Computed values

[r²SCAN] 4H-silicon carbide, Ti_C defect, 4H, Ti_C(h) in an off-center, vacancy–interstitial-complex-like geometry, charge +1, 1 unpaired electron: minimum principal value of the onsite force-constant tensor Φ_ii of the titanium atom = 19.9 eV/Å², on-site force constant of Ti along the intermediate principal axis = 29.9 eV/Å², largest eigenvalue of the on-site force-constant matrix of Ti = 30.1 eV/Å²